Task: estimate the HSE06 on r2SCAN geometries result for an O atom (bonded to 4 In; 2.61 Å from the defect) at an O vacancy (charge +2; the missing O was bonded to 3 In; nearest metals In at 2.3 Å, In at 2.5 Å, In at 2.8 Å, In at 3.2 Å and In at 3.2 Å) in amorphous In-Zn-O with In:Zn = 5:1 (remark: such values missed their lab check; a learned potential made the glass; the sign means little, as η is near 1).
Answer: C_Q (e²qQ/h) of ¹⁷O -3.42 MHz

Task: estimate the HSE06-D3(BJ)//r2SCAN+rVV10 result for the reaction O-H* + Ta(NMe2)5 → O-Ta(NMe2)4* + HNMe2 (first ligand exchange) on monoclinic HfO2(-111) surface, hydroxylated to 2.3 terminal OH nm⁻² and 2.3 bridging OH nm⁻², with 2.3 H2O nm⁻² (periodic surface cell, 1.31 nm²) (remark: not checked against measurements).
Answer: adsorption energy prior to reaction, negative for binding -1.14 eV, energy of reaction between isolated reactants and isolated products -0.84 eV, E(separated products, best site found) − E(separated reactants) -1.68 eV, E_rxn with the gaseous product still adsorbed, relative to the separated reactants -1.43 eV and E_des (product) 0.58 eV

Task: estimate the HSE06 on r2SCAN geometries result for an O atom (bonded to 2 Ga and 1 Zn at 1.83 to 1.99 Å) in amorphous phase of In-Ga-Zn-O with 1:4:1 cation stoichiometry (sample 3, generated by quenching, no defect introduced) (remark: such values missed their lab check; a learned potential made the glass).
Answer: C_Q (e²qQ/h) of ¹⁷O 6.02 MHz

Task: estimate the r²SCAN result for H interstitial in amorphous Sn-Zn-O (Sn:Zn = 1:1) (EF at CBM, ½H2 as reference state, 155-atom structure no. 2) (remark: a learned potential made the glass; not checked against measurements).
Answer: formation energy of the most favorable site in the +1 charge state -1.41 eV

Task: estimate the r²SCAN result for the oxygen-silicon pair (O_N–Si_B) in h-BN [P6_3/mmc] (at the measured lattice, charge -2, atom: N with 2 B at 1.42 to 1.43 Å and 1 Si at 1.79 Å, 1.6 Å from the defect).
Answer: net Bader charge on N in the ground state -2.24 e and Δq_Bader(N) relative to the pristine bulk -0.02 e

Q: What does LAK on r2SCAN geometries give for a Zn atom (neighbours O at 1.85, 1.90 and 1.94 Å; nearest metal Ga at 2.98 Å; 2.41 Å from the defect) at an O vacancy (charge +2; the missing O was bonded to 2 Ga and 1 Zn; nearest metals Ga at 1.6 Å, Ga at 2.0 Å, Zn at 2.4 Å, Ga at 3.3 Å and Zn at 3.3 Å) in amorphous phase of In-Ga-Zn-O with 1:3:6 cation stoichiometry (remark: such values missed their lab check; a learned potential made the glass; includes a lasting rearrangement of the glass)?
A: The zinc-67 quadrupolar coupling C_Q is 57.9 MHz and the electric field gradient asymmetry parameter is 0.17.

Task: estimate the PBEsol result for Ta-site Fe impurity at the screw dislocation (b = 1/2⟨111⟩) in cubic Ta [Im-3m] (1/2⟨111⟩ dislocation, line along ⟨111⟩, one defect every 8.5 Å along the dislocation).
Answer: Fe nearest-neighbour distance in bulk 2.75 angstrom and q_Löwdin(Fe), bulk 0.37 e

Q: What does HSE06-D3(BJ)//r2SCAN+rVV10 with a CCSD(T) cluster correction give for the etch step (*N)Si(OH)3 + H2O(g) + H2O(g) → *NH + H2O(g) + Si(OH)4(g) (H2O breaking the last Si-N back bond, with a second H2O as the proton's relay; once the site has reacted with 2 H2O) on β-Si3N4(0001) with surface group densities of 6.0 nm⁻² for OH and 6.0 nm⁻² for NH (supercell cross-section 1.50 nm²) (remark: r2SCAN+rVV10 missed its lab check on barriers; a higher saddle may lie on the way; the reference surface relaxed to a lower form; the surface is metastable, as it has a lower form)?
A: The Ea (from the adsorbed state) is 2.20 eV, the transition-state energy relative to the separated reactants is 1.13 eV and the reverse activation energy relative to the adsorbed products is 2.56 eV.

Q: What does r²SCAN give for the carbon-hydrogen pair (C_Si–H_i) in zinc-blende SiGe [F-43m] (an ordered alloy, charge 0, C3v symmetry, local vibrational mode: the 4th highest of 4)?
A: The Δω_harm (H→D at the defect) is -15.0 cm⁻¹, the harmonic isotopic frequency ratio ω_H/ωD (D substituted for the H atom of the defect) is 1.032 and the harmonic isotopic shift Δν relative to ¹²C on ¹³C labeling of the defect's C atom is -14.9 cm⁻¹.

Q: What does r²SCAN give for an In atom (bonded to 5 O; to 6 O without the defect; 2.69 Å from the defect) at an O vacancy (charge 0; the missing O was bonded to 4 In; nearest metals In at 1.8 Å, In at 2.0 Å, In at 2.4 Å, In at 2.7 Å and In at 3.9 Å) in amorphous phase of In-Ga-Zn-O with 10:1:1 cation stoichiometry (remark: not checked against measurements; a learned potential made the glass; with the core hole its sign may differ)?
A: The initial-state ΔBE(In 1s) vs. the In mean in the defect-free film is 0.70 eV and the In 1s BE shift (initial state only, same atom, defective minus pristine) is 0.18 eV.

Task: estimate the r2SCAN ΔSCF on r2SCAN+rVV10 geometries result for a Sb atom (in ClSb; bonded to Cl, and to O of the surface) of the adsorbed product of the step O-SbCl2* + H → O-SbCl* + HCl (earlier: SbCl3 binds at O-H and loses Cl as HCl) on (101)-oriented α-cristobalite SiO2 with a single-silanol surface concentration of 4.9 × 10¹⁴ cm⁻² (surface coverage 0.61 nm⁻²) (remark: its lab check passed, but had no case like this; its calibration, in a metal, may not carry over; the product may have lower forms; less sure, as electrons probably drifted into a level that the hole pulls down; about the mean of a spin-split line).
Answer: binding energy Eb of the antimony 3d5/2 level with respect to the vacuum level of the surface without adsorbates (calibrated to one measured line) 536.24 eV

Task: estimate the LAK on r2SCAN geometries result for an O atom (bonded to 5 Zn; 3.34 Å from the defect) at interstitial H (charge +1; as a hydroxyl; nearest metals Zn at 2.3 Å, Zn at 2.4 Å, In at 2.5 Å, Zn at 2.5 Å and Zn at 2.6 Å) in amorphous In-Zn-O with In:Zn = 1:2 (remark: such values missed their lab check; a learned potential made the glass).
Answer: C_Q (e²qQ/h) of ¹⁷O 2.34 MHz

Task: estimate the r2SCAN on HSE06 geometries result for a chromium substitutional on tin (Cr_Sn) in rutile SnO2 (charge -1, spin 3/2, about D2h symmetry, nucleus: O with 3 Sn at 2.06 to 2.07 Å, 4.27 Å from the atom with the most spin, mean of 8 alike).
Answer: electric quadrupole interaction constant eQV_zz/h of O-17 6.35 MHz and N↑ − N↓ in the atom's Voronoi cell 0.001 electrons

Task: estimate the r2SCAN on HSE06 geometries result for the aluminum-nitrogen pair (Al_Ge–N_O) in rutile GeO2 (charge +1, spin 1/2, about C1 symmetry, nucleus: Al with 5 O at 1.76 to 1.97 Å and 1 N at 1.89 Å, part of the defect, 1.89 Å from the atom with the most spin) (remark: this charge is never the stable one).
Answer: ²⁷Al nuclear quadrupole coupling constant (NQCC) 6.21 MHz and N↑ − N↓ in the atom's Voronoi cell -0.001 electrons

Q: What does RPBE + transition-state theory with r2SCAN vibrations give for V_Mo at C11b MoSi2(112) surfaces terminated by Si (surface atoms displaced to the lowest-energy structure found in the as-cut cell) (remark: the same calculation in r2SCAN missed its lab check on pure metals' adatoms; its lowest form is Si vacancy plus Mo vacancy plus Si adatom; a lower path may exist; a lower form of the defect may exist; may depend on the cell's size; this form of the face wouldn't be stable in equilibrium)?
A: The log10 of the defect diffusivity perpendicular to [11-1] in cm²/s at 300 °C is -35.2.

Q: What does r2SCAN+rVV10 give for the band of the bend of OH bonded to two Zn (mixed with the bend of OH bonded to Ga and In; the lower in wavenumber of 2 such; one mode per cell) at the reacting site before the step O-SiH2(NEt2)* + H2O → O-SiH2(OH)* + HNEt2 (earlier: SiH2(NEt2)2 binds at O-H and loses NEt2 as HNEt2) on amorphous InGaZnO4 surface carrying 6.9 × 10¹⁴ OH/cm² (supercell cross-section 1.2 nm²) (remark: such values missed their lab check in r2SCAN+rVV10; one small patch, and a learned potential made the glass)?
A: The ω_harm is 702 cm⁻¹ and the harmonic wavenumber with deuterium substituted for hydrogen is 517 cm⁻¹.

Q: What does RPBE//rev-vdW-DF2 give for the surface dissociation step SiH3N(CH3)2* + * → SiH2N(CH3)2* + H* on Co/Si-terminated CoSi2(110) (remark: not checked against measurements; an adsorbed state has a lower form, perhaps behind a barrier)?
A: The surface reaction energy ΔE, each adsorbate in its own cell is -0.63 eV.

Q: What does r²SCAN give for the indium-hydrogen pair (In_Zn–H_i) in B4 ZnO (total magnetization (μB): 1 for q = +1, 0 for q = 0, metastable minimum for q = +1) (remark: one charge is never the lowest (negative U); the pair isn't bound at some charges; such barriers missed their lab check, and real ones can be far lower)?
A: The classical barrier to electron trapping by the defect in charge state +1, from configuration-coordinate curves is 0.00 eV, the activation barrier for capture of an electron at charge +1, Marcus model is 0.01 eV, the ΔEb for hole capture, q = 0 (classical, from potential energy curves along the configuration coordinate) is 0.01 eV and the Marcus-theory energy barrier to hole capture, initial charge 0 is 0.02 eV.

Q: What does r²SCAN give for a Zn atom (bonded to 4 O; 2.97 Å from the defect) at an O vacancy holding one H (charge -1; as H on metal; the missing O was bonded to 3 In and 1 Zn; nearest metals In at 1.6 Å, In at 2.0 Å, Zn at 2.3 Å, In at 2.7 Å and In at 3.6 Å) in amorphous In-Zn oxide (In:Zn = 1:3) (remark: not checked against measurements; a learned potential made the glass; it may ionize in a larger cell; metals trap two of the electrons, and in HSE06 such forms are almost never as stable as charge +1; without the cell's charged background, about 0.2 eV higher per unit of positive charge; with the core hole its sign may differ)?
A: The initial-state ΔBE(Zn 1s) vs. the Zn mean in the defect-free film is -0.10 eV and the Zn 1s BE shift (initial state only, same atom, defective minus pristine) is -0.03 eV.

Task: estimate the r2SCAN+rVV10 result for P42/nmc tetragonal Hf0.5Zr0.5O2 containing 6.25% magnesium and 12.5% tantalum on the metal sites (fully relaxed, single Hf13Zr13Ta4Mg2O64 SQS) (remark: this method missed its lab check; the tetragonal cell is distorted, and is tetragonal only on average).
Answer: ΔE relative to the polar Pca2_1 phase 40.1 meV per formula unit

Q: What does PBEsol on r2SCAN+rVV10 geometries give for a short-circuited Mo(110)/ZrO2(001)/Mo(110) capacitor with a polar Pca2_1 film (8 cation planes thick, bcc Mo strained to fit the film, abrupt single-domain model, polarization counted from cubic fluorite, with 1/2 O added and 1/2 H added for each outermost cation at its top interface, polarized toward the top interface) (remark: not checked against measurements)?
A: The shift in the top-electrode electron injection barrier, referenced to the stoichiometric interface is -0.04 eV.

Task: estimate the rev-vdW-DF2 result for cyclo[CH(SiI2)CHCHCHCH]* on Si-terminated Mo5Si3(110) (remark: some starts fell apart, so it may be short-lived).
Answer: largest C-C bond length inside the adsorbate 1.57 angstrom

Q: What does DD-PBE0 on HSE06 geometries give for the chlorine-niobium pair (Cl_O–Nb_Zr) in monoclinic ZrO2 (charge +1, spin 1/2, on the O site with 3 Zr at a mean 2.09 Å, about C1 symmetry, nucleus: Nb with 6 O at 2.03 to 2.20 Å and 1 Cl at 2.37 Å, part of the defect and with the most spin)?
A: The N↑ − N↓ in the atom's Voronoi cell is 0.730 electrons.

Q: What does r²SCAN give for an aluminum substitutional on carbon (Al_C) in 4H-SiC (at the h site of C, total magnetic moment 2 μ_B for q = +1 and 1 μ_B for q = 0) (remark: the same atoms are lower as another defect; the spin is unsure)?
A: The mass-weighted displacement ΔQ between charge states +1 and 0 is 0.81 amu^½ Å and the largest shift in atomic position between the relaxed +1 and 0 charge states is 0.07 angstrom.